Computed values

DFT (PBEsol) gives Y,Gd-codoped polar orthorhombic (Pca2_1) ZrO₂ with Y on 3.12% and Gd on 3.12% of the cation sites and compensating vacancies on 1.56% of the O sites (stress-free, one quasi-random Zr30YGdO63 cell, uniform polarization reversal through the tetragonal structure) (remark: the same calculation in r2SCAN+rVV10 missed its lab check; real films switch at far lower fields) an intrinsic coercive field from the path's steepest slope (forward) of 7.5 MV/cm and an intrinsic coercive field from the path's steepest slope (backward) of 5.5 MV/cm.
DFT (r2SCAN) predicts that a nitrogen monovacancy complexed with silicon substituting for aluminum in AlN (net spin 0 μB at charge -2 and 1 μB at charge -3) (remark: one charge is never the lowest (negative U); one vibration describes it poorly; such values missed their lab check) has a Huang Rhys factor (charge -2, from the geometry of charge -3) of 22, an effective phonon energy (charge -2, along the -2/-3 configuration coordinate) of 38 meV, a Huang Rhys factor (charge -3, from the geometry of charge -2) of 28, an effective phonon energy (charge -3, along the -2/-3 configuration coordinate) of 34 meV and an emission width at 0 K (hole capture at charge -3) of 0.40 eV.
hybrid DFT (HSE06) predicts that a carbon interstitial complexed with vanadium substituting for silicon in 4H-SiC (4H polytype, charge 0, spin 1/2, on the quasi-cubic site of Si, about Cs symmetry, nucleus: Si with 4 C at 1.86 to 1.90 Å, 2.96 Å from the atom with the most spin, mean of 2 alike) has a net spin on the atom (in its Voronoi cell) of 0.010 electrons, a net s spin on the atom (in its PAW sphere) of 0.003 electrons, a net p spin on the atom (in its PAW sphere) of 0.005 electrons and a net d spin on the atom (in its PAW sphere) of 0.001 electrons.
r2SCAN ΔSCF on r2SCAN+rVV10 geometries predicts that a C atom (bonded to H, 2 C and Mg; one of 7 alike) of intact adsorbed MgCp2 on bare GaAs(110) (coverage 0.74 per nm²) (remark: its lab check passed, but had no case like this; partly dissociated, with a bond stretched by over 18%) has a core-level C 1s binding energy (from the vacuum level of the adsorbate-free surface, calibrated to one measured line) of 289.00 eV.
CCSD(T)//ωB97X-D3(BJ) predicts that the gas-phase ion-pair formation e⁻ + ZrH(vinyl)3 → Zr(vinyl)3⁺ (rearranged) + H⁻ + e⁻ (remark: not checked against measurements) has a thermochemical threshold energy at 0 K of 8.16 eV.
rev-vdW-DF2//r2SCAN+rVV10 predicts that the etch step (*Si)2(*SiCl)CCl + Cl2(g) → (*Si)2CCl2 + *SiCl2 (Cl2 breaking the C-Si dimer bond; C in place of the reacting Si atom) on Si(100)-(2×1), with one Cl on each dimer atom (1.18 nm² cell) (remark: not checked against measurements) has an adsorption energy before reaction (negative if bound) of -0.18 eV and a reaction energy (from the separated reactants to the product) of -1.22 eV.
transition-state theory with Eckart tunneling on ωB97M-V//ωB97X-D3(BJ) gives the protonolysis reaction Sn(CH₃)₄(g) + HI(g) → Sn(CH₃)₃I(g) + CH₄(g) (remark: this method missed its lab check on rates) a log10 of the rate constant in cm³ molecule⁻¹ s⁻¹ (100 °C, high-pressure limit) of -24.2, a log10 of the rate constant in cm³ molecule⁻¹ s⁻¹ (200 °C, high-pressure limit) of -21.9, a log10 of the rate constant in cm³ molecule⁻¹ s⁻¹ (300 °C, high-pressure limit) of -20.3 and a log10 of the rate constant in cm³ molecule⁻¹ s⁻¹ (400 °C, high-pressure limit) of -19.1.
r2SCAN with semicore states predicts that a Ga atom (bonded to 6 O at 1.92 to 2.12 Å) in amorphous In-Ga-Zn oxide (In:Ga:Zn = 1:4:1) (defect-free, quenched sample 7) (remark: such values missed their lab check; a learned potential made the glass; the sign means little, as η is near 1) has a quadrupole coupling C_Q of ⁷¹Ga of -9.8 MHz.